IrPbNaH₆ in F4̄3m / HISS / calculated lowest direct bandgap 3.371 eV
(100)-oriented ZnHg₂Cd₂Te₅ surface in I4̄m2, film thickness 6.8 Å / r²SCAN+D3(BJ)-ATM / EA 3.91 eV
InAg₆Sb in P6̄m2, cadmium substituting for silver (site 1 of 2), 1-in-18 replacement / DFT-HSE06 (remark: doubtful: it includes the strain energy of another functional's geometry) / substitution energy 0.09 eV
TaW3S7Se in Pm, Cl substituting for S (site 5 of 7), 1 in 28 / rVV10 / DOS within ~0.4 eV of EF 0.223 states/eV per atom
GaPdLa in P31m / DFT-r2SCAN / cell length a 7.293 Å / c lattice constant 4.235 Å
Pd₈Si₂S in P1̄ / DFT-r2SCAN / DOS within ~0.4 eV of EF 0.391 states/eV per atom
HgCd₂Mg₂SSe₄ in Pm / DFT-r2SCAN / crystal density 5.019 g/cm^3 / mean nearest-neighbor separation 2.583 Å / cell length a 7.357 Å / unit-cell edge length b 4.257 Å / c lattice constant 17.54 Å / conventional-cell β 97.99 °
RuAl2 in Fddd, (010) surface, 8.0 Å film / DFT-r2SCAN / mean nearest-neighbor separation 2.528 Å / film thickness (nucleus to nucleus) 7.027 Å / shortest interatomic distance 2.495 Å
GaAs in P42/mnm, (100) surface, 17.3 Å film / DFT-r2SCAN / EA 3.97 eV [measured: GaAs (F-43m): electron affinity = 4 eV (single crystal, (100) face, photoemission yield spectroscopy)]
Pb₂UTeO₈ in P2₁/c, neutral vacancy on the oxygen sublattice (site 3 of 4), supercell of 24 atoms / DFT-PBEsol / total spin moment ms of the cell 2 μB
(100)-oriented Fe₅O₈ surface in C2/m, film thickness 4.8 Å / DFT-PBEsol (remark: doubtful) / E_vac − EF 5.10 eV
(001)-oriented BiRuPb₂O₆ surface in P2₁/c, film thickness 16.6 Å / DFT-HSE06 (remark: not the ground state) / largest local spin magnetic moment μ_spin 1.698 μB